DFT results

According to PBEsol, a (101) slab of La₂Ca₄As₃O₂ in I4/mmm, tetragonal (8.9-Å-thick slab) has a calculated band gap of 0.00 eV.
According to SevenNet-0 (machine-learned potential), Pd₃Cu₃Ag₄ in Cmmm, orthorhombic has a volume of 15.4 Å³ per atom.
According to r2SCAN+rVV10, a neutral Se-on-Mo antisite in MoWSe₄ in R3m, rhombohedral (supercell of 24 atoms) has a mean outward shift of the defect site's first shell of neighbours of 0.100 Å and a largest shift of a host atom of 0.167 Å.
According to HSE12s, a (100) slab of Rb₄CsBr₅ in Immm, orthorhombic (9.8-Å-thick slab) has a calculated smallest direct gap of 4.882 eV.
At the r²SCAN level, a (100) slab of Ga₂In₃As₅ in C2, monoclinic (18.7-Å-thick slab) shows a mean distance to the nearest neighbour of 2.533 Å, a distance between the film's outermost nuclei of 18.54 Å and a shortest distance between two atoms of 2.453 Å.
At the optB88-vdW level, a (101̄0) slab of Ga₃Rh₄Sc in R3̄m, rhombohedral (6.2-Å-thick slab) shows a work function of 4.44 eV.
At the r2SCAN-L level, Pd incorporated on the Au sublattice (site 2 of 3) in AlGa₃Au₄La₂ in C222, orthorhombic (1-in-12 replacement) (remark: doubtful: it includes the strain energy of another functional's geometry) shows a substitution energy of -0.33 eV.
At the r²SCAN level, Cs₂GeBr₅I in I4mm, tetragonal shows a mean electron mass of 0.39 electron masses.
At the PBEsol level, a (110) slab of Al₅AgCo₄ in P4/mmm, tetragonal (8.0-Å-thick slab) shows a density of states within about 0.2 eV of the Fermi level of 0.620 states/eV per atom.
At the PBEsol level, a slab model of the (101̄0) surface of Zn₂Ni₆Ge (approximately 12 Å thick, indexed in the ordered unit cell, with Au on the outermost Ni sites) shows a density of states within about 0.2 eV of the Fermi level of 0.675 states/eV per atom.
At the r²SCAN level, the (10-11) surface of TaNb6Co6 in R-3m (12.6 Å film) shows a work function of 4.13 eV.
At the HSE06 level, ZnBe₃Te₂S₂ in Cmm2, orthorhombic shows a hole mass (harmonic mean over directions) of 0.332 m_e, a highest zone-centre vibration of the computed cell of 574.8 cm⁻¹ and an energy of mixing from Be3ZnTe4 and Be3ZnS4 in the P-43m structure of 94.17 meV/atom.
At the rVV10 level, Ge incorporated on the In sublattice in Bi₂InCu₂Se₂O₄ in I4/mmm, tetragonal (1-in-4 replacement) shows a lattice constant a of 3.884 Å, a lattice constant c of 24.95 Å, a mean distance from the doped site to its 8 nearest neighbours of 2.309 Å and a change in volume per atom of -0.591 %.
At the SevenNet-0 (machine-learned potential) level, the (100) surface of CrCo3 in I4/mmm (5.2 Å film) shows a surface energy of 2.17 J/m².
At the MS1 level, a (112̄0) slab of TlAg₂NaSe₂ in P3̄m1, trigonal (4.5-Å-thick slab) shows an ionization potential of 4.23 eV.
At the optB88-vdW level, B substituting for S (4-fold site) in Mo3S4 in R-3 (1 in 16) (remark: doubtful: it includes the strain energy of another functional's geometry) shows a substitution energy of 3.34 eV.
According to r²SCAN, a neutral C interstitial in PdTa₃ in Pm3̄n, cubic (supercell of 32 atoms) has a density of states within about 0.4 eV of the Fermi level of 0.858 states/eV per atom.
According to rVV10, PtHf₄Se₆Te₄ in P3m1, trigonal has a bulk modulus of 33 GPa.
At the PET-OMat-S (machine-learned potential) level, RhAg₂Ir₄ in Cmcm, orthorhombic shows a volume of 15.3 Å³ per atom.
According to r²SCAN, Be2AlGaSi2N6 in P1 has a bulk modulus of 221 GPa.
According to PBEsol, a neutral vacant Ni site in Ni₄TaP₂ in P4₂/mnm, tetragonal (supercell size: 28 atoms, reference: pure elements) has a defect formation energy of 0.98 eV.
According to optPBE-vdW, a (100) slab of TaYN₂O in Pnma, orthorhombic (11.4-Å-thick slab) has an electron affinity of 3.56 eV.
According to PBEsol, Cu₃Au₂ in R3̄m, rhombohedral has a density of states within about 0.2 eV of the Fermi level of 0.303 states/eV per atom, a shear modulus (Hill average) of 46.33 GPa, a Young's modulus (Hill average) of 126.2 GPa, an elastic constant C11 of 216.3 GPa, an elastic constant C12 of 117.4 GPa and an elastic constant C13 of 110.0 GPa.
At the PBEsol level, a neutral Se vacancy (3-fold site) in Cr4GeSe8 in F-43m (26-atom cell, from the pure elements) shows a defect formation energy of 2.12 eV.